First-principles data

| Crystal | Space group | Case | Method | Remark | Result | measured |
|---|---|---|---|---|---|---|
| trigonal ordered Cd₀.₅Hg₀.₅S₀.₅Te₀.₅ | #156 | - | GGA-PBEsol | - | formation energy from the elements -0.32 eV per atom | - |
| Ni4Ag3In3 | P2/m | +2.25% biaxial strain in the (100) plane | GGA-PBE | - | longest Ni–X distance (X = first-shell neighbor) 3.038 Å; strain component in the direction normal to (100) -1.471 % | - |
| tetragonal Co₈MoNb₂Cu | #115 | on the lattice of TiNb2MoCo8 | GGA-PBE | doubtful | magnetic moment per atom 0.81 Bohr magnetons per atom | - |
| tetragonal perovskite TiPbO₃ | - | -1.2% biaxial strain in the (100) plane | GW (G0W0 from LDA) | - | calculated bandgap energy 3.48 eV | - |
| S | Pm-3m | +0.5% uniaxial strain along [111] | AM05 | doubtful: the k-mesh, or the interpolation on it, may be too coarse | ΔE vs. the undeformed cell -0.126 meV atom⁻¹; tension-positive uniaxial stress -0.195 GPa | - |
| trigonal ordered SnMoS₀.₅Se₃.₅ | #156 | +1.6% biaxial strain in the (11-20) plane | rev-vdW-DF2 | - | strain component in the direction normal to (112̄0) -0.671 % | - |
| rhombohedral WSi₄C₅ | #160 | - | PET-OMat-S (machine-learned potential) | - | formation energy from the elements -0.03 eV per atom | - |
| YScO3 | I4/mcm | - | r²SCAN | - | crystallographic density Dx 4.869 g/cm³; average distance from each atom to its closest neighbor 2.104 Å; lattice constant a 5.591 Å; unit-cell parameter c 7.937 Å; minimum nearest-neighbour distance for Sc 1.984 Å | YScO3 (perovskite, Pnma): density 4.931 g/cm³ (from unit-cell volume) |
| monoclinic Cd₁₃Fe | #12 | -1.5% uniaxial strain along [010] | GGA-PBEsol | - | V/N 19.9 Å³ per atom | - |
| AgF | Pm-3m | +2% biaxial strain in the (001) plane, other dimensions held | GGA-PBEsol | doubtful | N(E) within ~0.2 eV of EF 0.144 states/eV per atom | - |
| CdGeN2 | P21/c | - | SevenNet-0 (machine-learned potential) | without LO-TO splitting | ω_max(Γ) 691 cm-1 | - |
| cubic SnReNi₂ | #225 | on the lattice of Ni2MnSn | GGA-PBEsol | - | average distance from each atom to its closest neighbor 2.581 Å; mean Re-site bond distance (CN = 8) 2.581 Å | - |
| In3AlGa2As6 | P31m | - | PET-OMAD-S (machine-learned potential) | - | formation energy from the elements -0.25 eV per atom | - |
| hexagonal ZrS₂ | #194 | - | TPSS | doubtful | N(E) within ~0.2 eV of EF 0.164 states/eV per atom | - |
| orthorhombic ordered Ba₀.₅Sr₀.₅Hf₀.₅Zr₀.₅O₃ | #47 | +0.75% shear strain between [001] and [010] | GGA-PBEsol | doubtful: the cells may differ in a second way, such as a distortion that only some of them made, so their differences needn't come from the stated change | electron effective mass m* 0.48 mₑ | - |
| orthorhombic ordered Zr₀.₅Ti₀.₅Si₂ | #22 | - | PET-OMat-S (machine-learned potential) | - | V/N 15.5 Å³ per atom | - |